Within optB88-vdW//rev-vdW-DF2, the reaction MoO(acac)2(OH)* + H* → MoO(acac)2* + H2O* on Mo(110) (acac: acetylacetonate) (remark: the same calculation in rev-vdW-DF2 missed its lab check; only an estimate, as no saddle converged) is found to have an Ea relative to separately adsorbed reactants of 1.32 eV.

the surface reaction CH2C(O)O(ads) + O(ads) → CHC(O)O(ads) + OH(ads) on Ru(10-15) was studied in r²SCAN+rVV10//rev-vdW-DF2 (remark: the same calculation in rev-vdW-DF2 missed its lab check), where its Ea relative to separately adsorbed reactants equals 1.53 eV.